| Compound | Space group | Functional | Remark | Density of states within about 0.4 eV of the Fermi level [states/eV per atom] |
|---|---|---|---|---|
| AgAl | P2/m | PBEsol | doubtful | 0.287 |